First-principles data

Crystal & Space group & System & Method & Remark & Minimum stable charge [e] \\
\hline
wurtzite GaN & P63mc & Cd on Ga's site next to interstitial F & hybrid DFT (HSE06) & Cd_Ga–F_i can rearrange into a lower defect; shallow levels aren't counted & -2 \\
alpha-quartz SiO2 & P3221 & Mg on Si's site next to interstitial Cu & hybrid DFT (HSE06) & the host may rearrange around Mg_Si–Cu_i(-3); Mg_Si–Cu_i(-3) may not be converged; Mg_Si–Cu_i can rearrange into a lower defect; shallow levels aren't counted & -3 \\